Calculated properties

compound  symmetry  case  functional  remark  result
CsTa3TeSe2S3  Amm2  -  r2SCAN  -  elastic shear modulus 18 GPa; modulus of elasticity 47 GPa
NaZr2N3  P6_3/mmc, #194  (0001)-oriented surface  r2SCAN  -  IP 1.44 eV
CsAlSb4  Pnma, #62  (001)-oriented surface  r2SCAN  may be polar  γ_surf 0.42 J/m^2
Ca3GeO  Pnma, #62  (100)-oriented surface  r2SCAN  -  γ_surf 0.83 J/m^2
CaYNiGa3  I-4m2, #119  -  RPA on RPBE's orbitals, for r²SCAN's lowest face  -  RPA surface energy 0.64 J/m^2
LaNi2Ir3  P6/mmm  -  r2SCAN  -  computed E_gap 0.00 eV
Re3C2  P-6m2  -  r2SCAN  -  magnetic moment per atom 0.00 μ_B/atom
Y4Ga2N  I4/mmm, #139  -  r2SCAN  -  ΔEf -0.94 eV atom⁻¹
WPt3  C2/m, #12  -  r2SCAN  -  magnetic moment per atom 0.00 μ_B/atom
Au4AlS4  I-42m, #121  -  r2SCAN  -  compression modulus 25 GPa
La3Bi5O8I4Cl4  Cmm2, #35  -  r²SCAN+rVV10  -  elastic shear modulus 27 GPa; modulus of elasticity 66 GPa
K2PdSe2  C2/m  -  r²SCAN+rVV10  -  average volume per atom 28.2 Å3/atom
Zn2Sn3Ta2O13  P-1, #2  (010)-oriented surface  r2SCAN  -  γ_surf 1.27 J/m^2
Sc2RuAl  Fm-3m, #225  -  r2SCAN  -  magnetic moment per atom 0.00 μ_B/atom
LiCu2P  P-3m1, #164  -  LDA  -  average volume per atom 12.2 Å3/atom
BaCu2VO5  P2_12_12_1, #19  -  HSE06  -  computed E_gap 3.05 eV
FeSi-type OsSi  -  (110)-oriented surface  RPBE  -  energy of carbon adsorption with the revised Perdew–Burke–Ernzerhof (RPBE) functional 1.63 eV
TiW7As2  Pmma  -  r2SCAN  -  theoretical density 15.31 g/cm3; E_compound − E_competing phases 106 meV/atom; E_coh per atom 6.74 eV atom⁻¹; N(EF) 0.38 per eV per atom
Li11CuMo6O24  P1, #1  -  r2SCAN  -  ion-clamped dielectric constant (r²SCAN) 2.98
BaZrO2Te  P4mm, #99  -  r2SCAN  -  magnetic moment per atom 0.00 μ_B/atom
Mg7Ti10N18  C2, #5  -  HSE06  -  computed E_gap 1.31 eV
YAgSn2  P4/mmm, #123  (110)-oriented surface  r2SCAN  -  work function Φ 3.98 eV
Mo6N7  Fm-3m, #225  (111)-oriented surface  r2SCAN  -  γ_surf 1.37 J/m^2
MgHf4Nb6Pb4C8  P2/m  (001) surface  r2SCAN  -  γ_surf 0.46 J/m^2